Simulation summary

- Ni3Ga2Sb2 (C2/m), (001) surface, 15.4 Å film: GGA-PBE work function 4.11 eV
- Br4FeI4Ni3, two-dimensional crystal: LDA density of states within about 0.4 eV of the Fermi level 0.814 states/eV per atom, spin polarisation near the Fermi level -32.56 %, largest spin moment on one atom 3.362 μB
- trigonal Co6Ga2HfNbTa2 (P3m1, trigonal): MACE-MPA-0 (machine-learned potential) shear modulus (Hill average) 62.30 GPa, Young's modulus (Hill average) 167.3 GPa, highest zone-centre vibration of the computed cell 298.7 cm⁻¹, energy of mixing from TaNbCo3Ga and TaHfCo3Ga in the P-6m2 structure -0.158 meV/atom
- orthorhombic Al2GaAs3 (aluminum gallium arsenide) (Imm2, orthorhombic), (010) facet, 18.3 Å film: GGA-PBE surface energy 0.74 J/m2